DFT results

compound	system	theory	remark	initial-state chemical shift of the O 1s binding energy from its mean in the defect-free film [eV]	initial-state oxygen 1s core-electron binding energy minus that of the same atom without the defect [eV]
InGaZnO4 in the amorphous state	O atom (bonded to 1 Ga and 2 Zn; 3.00 Å from the defect) at interstitial H (charge -1; as H on metal; nearest metals Ga at 1.6 Å, Zn at 2.0 Å, Ga at 2.8 Å, In at 3.0 Å and Ga at 3.3 Å)	r²SCAN	not checked against measurements; a learned potential made the glass; usually not the lowest form at this charge; includes a lasting rearrangement of the glass; without the cell's charged background, about 0.2 eV higher per unit of positive charge; with the core hole its sign may differ	-0.26	0.12